Computed values

Ba2LaAg3O7 (Pmmm)
functional: DFT (r2SCAN)
energy of formation: -1.78 eV/atom